Calculated properties

At the PBEsol+D3 level, C$_{4}$H$_{9}$N$_{7}$ (P2$_{1}$/m) (at 4 GPa) (remark: doubtful) shows a CBM effective mass of 3.06 m_e.
At the HSE06+D3(BJ) level, C18H16N4O2 (P-1) (at 6 GPa) shows a CBM effective mass of 3.62 m_e.
According to LAK, BeAs2 (C2/c) (+0.8% biaxial strain in the (001) plane) has a CBM effective mass of 0.28 m_e.
According to PBEsol, the lead calcium telluride Pb$_{4}$CaTe$_{5}$ (R$\bar{3}$m) has a CBM effective mass of 0.15 m_e.
According to PBEsol, Cu2CdSiSe4 (Pmn21) has a CBM effective mass of 0.07 m_e.
At the r²SCAN+rVV10 level, AgGe$_{2}$H$_{6}$K (Pm) shows a CBM effective mass of 0.89 m_e.
At the HSE06 level, a 2D slab of tungsten molybdenum oxide WMoO$_{6}$ (biaxially strained in plane by +1.6%) shows a CBM effective mass of 0.66 m_e.
At the HSE06+D3 level, hexaiodobenzene (C$_{6}$I$_{6}$) (under biaxial strain of -2.25% in the (001) plane) shows a CBM effective mass of 0.60 m_e.
According to HISS+SOC, Cd3HgS2Te2 (R3m) has a CBM effective mass of 0.11 m_e.
At the HSE06 level, Mg$_{8}$SeTe$_{7}$ (Fmm2) (+1.5% (100) biaxial strain, out-of-plane dimension fixed) shows a CBM effective mass of 0.19 m_e.
At the rVV10 level, C$_{6}$H$_{4}$F$_{8}$N$_{2}$O$_{6}$ (P$\bar{1}$) (remark: doubtful) shows a CBM effective mass of 7.63 m_e.
According to PBEsol, Ca3Sc3Si2TaO14 (P321) (remark: doubtful) has a CBM effective mass of 5.05 m_e.
At the LAK level, Al$_{3}$As$_{2}$BP$_{2}$ (Pm) shows a CBM effective mass of 0.39 m_e.
According to PBEsol, the lead aluminum zirconium oxide PbAl$_{2}$ZrO$_{6}$ (R32) has a CBM effective mass of 1.31 m_e.
At the r2SCAN level, C$_{28}$H$_{14}$O$_{6}$ (P2$_{1}$/c) (at 2 GPa) shows a CBM effective mass of 2.06 m_e.
According to PBEsol, Mg$_{2}$Pb$_{3}$S$_{3}$Se$_{2}$ (Imm2) (at 8 GPa) (remark: doubtful: the gap is so narrow that the bands may be inverted) has a CBM effective mass of 0.23 m_e.
According to PBEsol, Ruddlesden-Popper Ba2SnO4 (I4/mmm) (+2% uniaxial strain along [110]) has a CBM effective mass of 0.39 m_e.
At the r2SCAN level, zircon-type O$_{4}$PSc (+1.6% uniaxial deformation along [100]) (remark: doubtful) shows a CBM effective mass of 4.36 m_e.
At the PBEsol level, the barium zinc oxide BaZnO$_{2}$ (P3$_{1}$21) (+2% uniaxial deformation along [0001]) shows a CBM effective mass of 0.38 m_e.
At the r2SCAN level, the copper indium aluminum oxide Cu$_{2}$InAlO$_{4}$ (P2/m) (under biaxial strain of -1% in the (100) plane) shows a CBM effective mass of 0.58 m_e.
At the r2SCAN level, the indium aluminum phosphide In$_{2}$Al$_{3}$P$_{5}$ (R3m) shows a CBM effective mass of 0.35 m_e.
At the optB88-vdW level, C6F4Br2 (P21/c) (on the lattice of C6F4I2) shows a CBM effective mass of 0.72 m_e.
According to LAK, GeLi$_{2}$S$_{4}$Sn (Cm) (-1.5% (100) biaxial strain, out-of-plane dimension fixed) (remark: doubtful) has a CBM effective mass of 0.57 m_e.
According to r2SCAN, the hafnium zirconium selenide HfZr$_{3}$Se$_{12}$ (Cm) (+3% uniaxial deformation along [010]) has a CBM effective mass of 0.45 m_e.
At the GLLB-SC level, N$_{2}$O (Pnma) (remark: doubtful) shows a CBM effective mass of 4.83 m_e.
According to vdW-DF-C09, F$_{4}$Si (C2/c) (under biaxial strain of -1% in the (001) plane) has a CBM effective mass of 0.64 m_e.
According to WC, the strontium palladium hydride SrPdH$_{6}$ (R$\bar{3}$m) has a CBM effective mass of 0.33 m_e.
At the r2SCAN level, As$_{2}$Ru$_{2}$SeTe (P$\bar{1}$) shows a CBM effective mass of 0.83 m_e.
At the HSE06 level, NaCl3 (R-3m) (+1% uniaxial strain along [1-100], other dimensions held) shows a CBM effective mass of 0.75 m_e.
According to optPBE-vdW, InSbTeZn (R3m) (using the ZnInAsTe cell parameters) (remark: doubtful: the gap is so narrow that the bands may be inverted) has a CBM effective mass of 0.04 m_e.
At the LDA (VWN) level, CdBi2S4 (R-3m) shows a CBM effective mass of 0.21 m_e.
According to rVV10, alpha-Bi$_{2}$O$_{5}$Se (+3.6% [001]/[100] shear strain) has a CBM effective mass of 0.64 m_e.